At the GGA-PBEsol level, CdHgZn2S4 [Cm, #8] shows a shortest distance between two atoms of 2.311 Å.
At the GGA-PBE level, HfZrSi2 [P2_1/m, #11] shows a shortest distance between two atoms of 2.472 Å.
According to GGA-PBEsol, CrAlB3 [Cm, #8] has a shortest distance between two atoms of 1.784 Å.
According to GGA-PBEsol, polar orthorhombic HfO2 (100) [Pca2_1, #29] (film 5.2 angstroms in thickness) (remark: doubtful) has a shortest distance between two atoms of 1.996 Å.
At the GGA-PBEsol level, Mo4Re [C2/m] shows a shortest distance between two atoms of 2.666 Å.
At the GGA-PBEsol level, rock-salt RbH (001) (film 11.9 angstroms in thickness) (remark: doubtful) shows a shortest distance between two atoms of 2.915 Å.
At the r²SCAN level, BaCdAsF (100) [P4/nmm, #129] (film 8.8 angstroms in thickness) (remark: doubtful) shows a shortest distance between two atoms of 2.522 Å.
According to GGA-PBEsol, Hf6C5 [C2/m, #12] has a shortest distance between two atoms of 2.213 Å.
At the r²SCAN level, Mg5ZnO6 [C2/m, #12] shows a shortest distance between two atoms of 2.080 Å.
At the r²SCAN level, PbSO3 [P21/m] shows a shortest distance between two atoms of 1.532 Å.
According to GGA-PBE, Au3In2Bi [C2/m, #12] has a shortest distance between two atoms of 2.936 Å.
At the GGA-PBEsol level, NiAl3 [P2_1/m, #11] shows a shortest distance between two atoms of 2.488 Å.
According to GGA-PBEsol, SiO2 [P2_1, #4] has a shortest distance between two atoms of 1.610 Å.
According to r²SCAN, In2GaAl3P3As3 [Cm] has a shortest distance between two atoms of 2.359 Å.
At the GGA-PBEsol level, CoFe [P2_1/m, #11] shows a shortest distance between two atoms of 2.403 Å.
According to r²SCAN, B4N3P [Cm, #8] has a shortest distance between two atoms of 1.560 Å.